{"formula": "LiSiBO₄", "sg": "I4̄, no. 82", "xc": "PET-MAD, quasi-harmonic to first order, on a structure that the potential relaxed and DFT didn't", "thermal expansion along c at 300 K by a learned potential [10⁻⁶/K]": -2.4}
{"formula": "Ti₃Mo₂Os₃", "sg": "R3m, no. 160", "xc": "DFT (r2SCAN)", "net magnetic moment [μB per atom]": 0.00}